{"compound": "interstitial H at the (113) twin boundary in C54 TiSi2", "system": "one solute atom per 0.72 nm², with a the shortest axis and c the longest", "method": "DFT (r2SCAN)", "remark": "not checked against measurements", "segregation energy for the energetically preferred site, interstitial solute in bulk TiSi2 as reference (negative = stable segregation) [eV]": -0.60}
{"compound": "interstitial O at the coincidence interface of C54 TiSi2(001) with Si-terminated 3C-SiC(111)", "system": "one solute atom per 0.59 nm², matched at 3:7 surface cells, rotated by 10.7°, SiC strained by 1.6% and 1%, with a the shortest axis and c the longest", "method": "DFT (r2SCAN)", "remark": "not checked against measurements; an idealized interface, with no sites tried inside the SiC", "segregation energy for the energetically preferred site, interstitial solute in bulk TiSi2 as reference (negative = stable segregation) [eV]": -2.46}
{"compound": "interstitial B at the coincidence interface of C54 TiSi2(001) with Ta-terminated WC-type TaN(0001)", "system": "solute coverage of one atom per 1.38 nm², surface unit cells matched 7:19, relative rotation 4.2°, -1.2% and -1.8% strain on TaN, a < b < c setting", "method": "DFT (r2SCAN)", "remark": "not checked against measurements; an idealized interface, with no sites tried inside the TaN; the host has moments that may be an artifact", "segregation energy for the energetically preferred site, interstitial solute in bulk TiSi2 as reference (negative = stable segregation) [eV]": -1.02}
{"compound": "interstitial H at the coincidence interface of C54 TiSi2(001) with two sheets of graphene", "system": "one solute atom per 0.59 nm², matched at 1:4 surface cells, rotated by 0.1°, graphene strained by -2.8% and -3.4%, with a the shortest axis and c the longest", "method": "rev-vdW-DF2", "remark": "not checked against measurements; an idealized interface, with no sites tried inside the graphene", "segregation energy for the energetically preferred site, interstitial solute in bulk TiSi2 as reference (negative = stable segregation) [eV]": -0.67}
{"compound": "interstitial fluorine at the commensurate interface between C54-phase TiSi2(001) and titanium-terminated TiN(111)", "system": "solute coverage of one atom per 1.38 nm², surface unit cells matched 7:19, relative rotation 4.2°, -3.1% and -3.6% strain on TiN, a < b < c setting", "method": "RPBE", "remark": "not checked against measurements; an idealized interface, with no sites tried inside the TiN; the host has moments that may be an artifact; the interface was relaxed in a higher electronic state", "segregation energy for the energetically preferred site, interstitial solute in bulk TiSi2 as reference (negative = stable segregation) [eV]": -2.73}
{"compound": "interstitial C at the metastable form of the coincidence interface of C54 TiSi2(001) with N-terminated wurtzite AlN(000-1)", "system": "solute coverage of one atom per 0.79 nm², surface unit cells matched 4:9, relative rotation 0.1°, 2.5% and 1.9% strain on AlN, a < b < c setting", "method": "DFT (r2SCAN)", "remark": "not checked against measurements; an idealized interface, with no sites tried inside the AlN; the clean interface may be only metastable", "segregation energy for the energetically preferred site, interstitial solute in bulk TiSi2 as reference (negative = stable segregation) [eV]": -2.05}